r2SCAN+rVV10 gives W_Mo with adjacent adsorbed H in monolayer 2H-MoSe2 without substrate (remark: the same atoms are lower as another defect; such values missed their lab check) a trap level E_t − E_v (+1/0) of 0.71 eV, a donor ionization energy (+1/0) of 0.87 eV, a (+1/0) charge transition level relative to the vacuum level of -4.88 eV, an acceptor ionization energy (0/-1) of 1.53 eV, a trap depth E_c − E_t (0/-1) of 0.04 eV and a (0/-1) charge transition level relative to the vacuum level of -4.05 eV.
r2SCAN + Landauer transport predicts that the asymmetric 56.4° tilt grain boundary about [111], (-5 9 -4)/(-18 7 11) in fcc Rh (remark: this method missed its lab check; may depend on the cell's size; a form of nearly equal energy has another resistance; may not be converged) has a specific resistance of 0.409 fΩ m², an average reflection probability R for electrons incident from the (-5 9 -4) grain of 48.4 %, an average reflection probability R for electrons incident from the (-18 7 11) grain of 48.9 % and an area-normalised Landauer conductance, G/A of 1.190 ×10¹⁵ S/m².
ωB97X-D3(BJ) gives the transition state of the gas-phase oxidative addition Ru(PhEt) + CH3OH → RuH(CH3O)(PhEt) (triplet path; PhEt: ethylbenzene) a breaking oxygen–hydrogen bond distance of 1.40 Å, an O-H Mayer bond order (breaking bond) of 0.36, a length of the forming Ru–O bond of 2.06 Å, a MBO of the forming Ru–O bond of 0.48, a length of the forming Ru–H bond of 1.65 Å and a MBO of the forming Ru–H bond of 0.60.
transition-state theory on HSE06-D3(BJ)//r2SCAN+rVV10 gives MoCl5 adsorbed on a full inhibitor layer of 1,3-diisopropylimidazol-2-ylidene (bound by IiPr → IiPr*; 0.9 per nm²) on amorphous Al2O3 with 7.2 OH/nm² (1.11 nm² periodic slab model) (remark: not checked against measurements; one patch of a glass that a learned potential made; the slab has a lower form; with estimated vibrations) a molecular desorption activation energy from the local Arrhenius slope at 400 °C of 2.08 eV, a log10(k_des/s⁻¹) for molecular desorption at 250 °C of -0.6, a log10(k_des/s⁻¹) for molecular desorption at 400 °C of 3.9 and a log10(k_des/s⁻¹) for molecular desorption at 550 °C of 6.7.
PBEsol on r2SCAN+rVV10 geometries gives a (101)-oriented TiO2/SnO2 superlattice in the rutile structure (period of 1 + 1 cation planes, relaxed to zero stress, Pc symmetry, axes referred to ideal rutile) (remark: this method missed its lab check) an electronic dielectric constant along a of 5.51, an ion-clamped dielectric constant along b of 5.65 and a clamped-ion dielectric constant in the c direction of 6.32.
RPBE on r2SCAN geometries predicts that Fe substituting for Al at the (111) superlattice intrinsic stacking fault (SISF) in cubic Al-Sc compound Al3Sc (#221) (R = 1/3[-1-12]) (remark: not checked against measurements) has an E_seg at the site nearest the fault plane, negative for binding of -0.168 eV.
r2SCAN meta-GGA gives an O atom (bonded to 2 Ga and 1 Zn; 3.43 Å from the defect) at an O vacancy holding one H (charge +1; as H on metal; the missing O was bonded to 3 Ga; nearest metals Ga at 1.8 Å, Ga at 2.3 Å, Ga at 2.8 Å, Ga at 3.0 Å and Ga at 3.1 Å) in amorphous In-Ga-Zn-O (In:Ga:Zn = 1:4:1) (remark: such values missed their lab check; a learned potential made the glass) a ¹⁷O quadrupole coupling C_Q (eQV_zz/h) of 5.15 MHz and an EFG tensor asymmetry of 0.64.
scalar-relativistic MP2 gives an isolated pair of neutral He and Xe atoms (lowest electronic state found, relative to the separate atoms) (remark: the same calculation in r2SCAN missed its lab check on noble gases' repulsion below 80 eV) an interaction potential at an internuclear distance of 2.8 Å of 0.088 eV, an interaction potential at an internuclear distance of 3 Å of 0.036 eV and an interaction potential at an internuclear distance of 3.25 Å of 0.008 eV.